{"formula": "amorphous In-Ga-Zn oxide (In:Ga:Zn = 4:2:3)", "case": "Zn atom (bonded to 4 O; 3.91 Å from the defect) at interstitial H (charge -1; as H on metal; nearest metals In at 1.9 Å, In at 2.1 Å, In at 3.0 Å, Zn at 3.3 Å and Ga at 3.6 Å)", "xc": "LAK on r²SCAN geometries", "remark": "such values missed their lab check; a learned potential made the glass; usually not the lowest form at this charge", "⁶⁷Zn quadrupole coupling C_Q (eQV_zz/h) [MHz]": 33.5}
{"formula": "boron–zinc neutral-atom pair in isolation", "case": "lowest-energy electronic solution found, vs. two non-interacting atoms", "xc": "scalar-relativistic CCSD(T)", "remark": "not checked against measurements", "E_int at R = 0.35 Å [eV]": 852.3, "E_int at R = 0.4 Å [eV]": 616.8, "E_int at R = 0.45 Å [eV]": 453.2, "E_int at R = 0.5 Å [eV]": 333.5, "E_int at R = 0.6 Å [eV]": 180.7, "E_int at R = 0.7 Å [eV]": 102.9}
{"formula": "gaseous BH2Me", "xc": "PBE0-D3(BJ)", "dipole moment μ [D]": 0.70, "energy of the highest-lying occupied molecular orbital [eV]": -8.99, "theoretical E_gap (HOMO-LUMO) [eV]": 7.75, "E_ZPE [kJ mol⁻¹]": 145.9, "standard molar entropy at 298 K [J/(mol K)]": 247, "harmonic frequency of the strongest IR band [cm^-1]": 2642}
{"formula": "unmodified Cu2O (111) surface", "case": "ordered monolayer of the phosphonic acid C11H26NO3P (R-PO(OH)2 → RPO3H* + H*, R = 11-aminoundecyl, H* on a surface anion), surface density 3.23 molecules per nm², 1 in each cell", "xc": "optB88-vdW on rev-vdW-DF2 geometries", "remark": "not checked against measurements; a non-stoichiometric surface may be more stable; includes a rearrangement of the surface", "energy change per molecule on reaction of the gas with the uncoated surface (negative if energy is released) [eV]": -3.58}
{"formula": "zirconium silicide ZrSi2", "sg": "Cmcm", "case": "randomly located zirconium vacancy defects (V_Zr), 35% of Zr sites, equivalent to 11.8 per 100 total lattice sites", "xc": "PBEsol", "remark": "many defects may have changed form on relaxing; a cell changed shape, which a film might not allow", "typical spacing from one zirconium atom to the closest other zirconium atom [Å]": 3.36, "typical dNN(Zr→Si) [Å]": 2.65, "typical spacing from one silicon atom to the closest other silicon atom [Å]": 2.44}
{"formula": "clean (110) facet of Ta", "case": "reaction aniline → NHPh* + H* (by N-H scission), slab cell with a surface area of 1.23 nm²", "xc": "optB88-vdW//r²SCAN+rVV10", "remark": "r2SCAN+rVV10 missed its lab check on barriers", "activation barrier relative to the adsorbed state [eV]": 0.77, "apparent barrier (transition state vs. separated reactants) [eV]": -2.08}
{"formula": "model SiOCH: methylated a-SiO2, 2.8 Si-CH3 nm⁻², 1.4 OH nm⁻²", "case": "reaction O-H* + Hf(MeCp)2Me(OMe) → O-Hf(MeCp)2(OMe)* + CH4 (Hf(MeCp)2Me(OMe) = methoxo(methyl)bis(methylcyclopentadienyl)hafnium), slab cell with a surface area of 1.45 nm²", "xc": "optB88-vdW//r²SCAN+rVV10", "remark": "not checked against measurements; one patch of a glass that a learned potential made; the slab may have a lower form", "reaction energy to the adsorbed products, relative to the separated reactants [eV]": -2.92, "E(separated products) − E(separated reactants) [eV]": -2.68, "gaseous product desorption energy [eV]": 0.25}
{"formula": "β-Si3N4(0001) with 6.0 OH and 6.0 NH per nm², carrying the product of O-H* + MoCl5 → O-MoCl4* + HCl", "case": "H2 adsorbed, slab cell with a surface area of 1.50 nm²", "xc": "transition-state theory on HSE06-D3(BJ)//r²SCAN+rVV10", "remark": "not checked against measurements; the precursor's own reaction is doubtful; the slab has a lower form", "common logarithm of k_des in s⁻¹ for the molecularly adsorbed species leaving intact at 150 °C": 12.0, "common logarithm of k_des in s⁻¹ for the molecularly adsorbed species leaving intact at 250 °C": 12.0, "common logarithm of k_des in s⁻¹ for the molecularly adsorbed species leaving intact at 350 °C": 11.9, "common logarithm of k_des in s⁻¹ for the molecularly adsorbed species leaving intact at 450 °C": 11.8}